Calculated properties

AlCu (P4/mmm, tetragonal), +2% equibiaxial strain in (110), other strain components zero | DFT-PBE (remark: without LO-TO splitting) | top optical phonon 227 cm⁻¹
Sb$_2$Se$_3$ (diantimony triselenide), 2D sheet, biaxial in-plane strain ε = +2% | DFT-HSE06 | calculated band gap 1.13 eV
Cu2SeI2 (Pmmm) | r2SCAN+D3(BJ) | density of states within about 0.2 eV of the Fermi level 0.926 states/eV per atom
In$_6$Ga$_2$Te$_3$Se$_5$ (Pm, monoclinic) | HSE06@PBE | calculated smallest direct gap 0.753 eV